Calculated properties

crystal  space group  system  theory  remark  result
reaction Mo(C6H6)* + O* → Mo* + cyclo[CH(O)CHCHCHCHCH]* on Mo(110)  -  -  rev-vdW-DF2  this method missed its lab check; only an estimate, as no saddle converged  activation barrier from the separately adsorbed reactants 1.94 eV
gas-phase dissociative ionization e⁻ + InMe2(Me-amd) → InMe(Me-amd)⁺ + CH3 + 2 e⁻  -  Me-amd: N,N'-dimethylacetamidinato  B2GP-PLYP-D3(BJ)//ωB97X-D3(BJ)  not checked against measurements  thermochemical threshold energy at 0 K 8.09 eV
the gas-phase dissociation GaCl2(OMe) → GaCl(OMe) + Cl  -  -  r²SCAN-D4//ωB97X-D3(BJ)  not checked against measurements  bond dissociation energy at 0 K 4.13 eV
Ru(acac)(CO) adsorbed on Ru(10-11)  -  acac: acetylacetonate  r²SCAN+rVV10//rev-vdW-DF2  the same calculation in rev-vdW-DF2 missed its lab check  formation energy (against Ru(s), CH4(g), H2O(g) and H2(g)) 4.97 eV
amorphous In-Zn oxide (In:Zn = 1:3)  -  O atom (bonded to 2 In and 1 Zn; 2.68 Å from the defect) at interstitial H (charge +1; as a hydroxyl; nearest metals Zn at 2.4 Å, Zn at 2.5 Å, Zn at 2.6 Å, In at 2.7 Å and Zn at 2.8 Å)  DFT (r2SCAN)  such values missed their lab check; a learned potential made the glass; includes a lasting rearrangement of the glass  quadrupole coupling C_Q of ¹⁷O -3.87 MHz; field-gradient asymmetry η 0.86
free-standing (001) slab of polar orthorhombic (Pca21) ZrO<sub>2</sub> with 8 cation layers  -  P ∥ c, 2 H<sub>2</sub>O(ads) per face and 1 H⁺ transferred (+ face → − face) per 27 Å² cell  one-shot HSE06 on r²SCAN+rVV10 orbitals and geometries  this method missed its lab check; sensitive to the arrangement of H; the k-mesh can miss a band edge  ionisation energy (from the bulk band edge, polarization's positive face) 6.85 eV; ionisation energy (from the bulk band edge, polarization's negative face) 6.19 eV
gas-phase dissociative electron attachment e⁻ + InMe(O2CH) → In(O2CH) + CH3⁻  -  -  CCSD(T)//ωB97X-D3(BJ)  not checked against measurements  thermochemical threshold energy at 0 K 0.62 eV
surface step IrH(PF<sub>3</sub>)<sub>4</sub>* + H* → Ir(PF<sub>3</sub>)<sub>4</sub>* + H<sub>2</sub>* on the Al/Ir-terminated (110) face of IrAl  -  -  RPBE//rev-vdW-DF2  this method puts whole depositions too far uphill  reaction energy (each species adsorbed separately) 1.23 eV
an extra Ni atom in organosilicate glass (SiCOH) with two methyl groups to three Si  -  charge +1, mean over cells' lowest sites  DFT (r2SCAN)  this method missed its lab check; the glass is a bond-switching model  distance from Ni to its nearest atom 2.02 Å
gaseous IrO2Br⁻  -  doublet, anion of: bromodioxoiridium  ωB97X-D3(BJ)  -  Ir-O distance (center to ligand) 1.725 Å; Ir-Br distance 2.402 Å; Br-Ir-O angle 116 degrees; O-Ir-O angle 127 degrees
gaseous CdF2  -  name: cadmium difluoride  r²SCAN-D4//ωB97X-D3(BJ)  this method's mean absolute error is over its lab check's limit  vertical ionization energy 12.20 eV
step Al(Me-amd)Cl<sub>2</sub>_ads → Al(Me-amd)Cl_ads + Cl_ads over Al/Co-terminated CoAl(110)  -  Me-amd: N,N'-dimethylacetamidinate  harmonic transition-state theory on optB88-vdW//rev-vdW-DF2  the same calculation in rev-vdW-DF2 missed its lab check on barriers; close to its periodic image, so may depend on the cell's size  log10 of the forward rate constant in s⁻¹ (200 °C) 10.2; log10 of the forward rate constant in s⁻¹ (300 °C) 10.6; log10 of the forward rate constant in s⁻¹ (400 °C) 10.9; log10 of the backward rate constant in s⁻¹ (300 °C, per site at unit coverages) 7.1; log10 of the reaction probability per collision from the gas (300 °C) 0.0
1T-HfS<sub>2</sub>  -  chlorine at an interstitial site (Cl<sub>i</sub>)  DD-RSH-CAM  the guest may have taken a host atom's site  distance from the Cl atom to its nearest neighbour, Hf (charge +1) 2.61 Å
wurtzite GaN  P63mc  Ge on Ga's site next to interstitial N, charge 0  DFT (r2SCAN)  such values missed their lab check  initial-state N 1s binding-energy shift from the perfect crystal (one atom 3.9 Å from the defect's centre) -0.02 eV; initial-state N 1s binding-energy shift from the perfect crystal (mean over 2 atoms 4.0 Å from the defect's centre) -0.40 eV; initial-state N 1s binding-energy shift from the perfect crystal (one atom 4.4 Å from the defect's centre) 0.13 eV
initially bare (10-10) surface of wurtzite ZnO after O→S exchange of 3.0 per nm²  -  in-plane supercell area: 1.34 nm2  r²SCAN+rVV10  from a provisional projection  mean ICOHP of the intact back bonds to O before the modification (surface Zn bonded to 1 S of the added atoms) -2.03 eV; mean ICOHP of the intact back bonds to O after the modification (surface Zn bonded to 1 S of the added atoms) -2.02 eV
a-In-Zn-O (cation ratio In:Zn = 2:1)  -  O atom (bonded to 2 In and 2 Zn; 2.62 Å from the defect) at interstitial H (charge -1; as H on metal; nearest metals In at 1.9 Å, In at 1.9 Å, In at 3.0 Å, In at 3.1 Å and In at 3.4 Å)  DFT (r2SCAN)  not checked against measurements; a learned potential made the glass; the structure isn't a minimum in HSE06; usually not the lowest form at this charge; without the cell's charged background, about 0.2 eV higher per unit of positive charge; with the core hole its sign may differ  initial-state O 1s binding-energy shift (relative to its element's mean in the defect-free film) 0.06 eV; initial-state O 1s binding-energy shift (relative to the same atom without the defect) -0.26 eV